{"formula": "bare non-crystalline Al2O3", "case": "surface O atom (bonded to 2 Al, and to Al of the adsorbate; level with the adsorbate-free surface's top heavy atom) beside intact adsorbed AlMe2Cl, surface coverage 0.90 nm⁻²", "xc": "r2SCAN on r2SCAN+rVV10 geometries", "remark": "one small patch, and a learned potential made the glass; at best metastable, as a reacted form is lower", "initial-state Bader charge of O (no core hole) [e]": -1.67, "q_Bader(O) with the core hole (hole charge included) [e]": -0.95}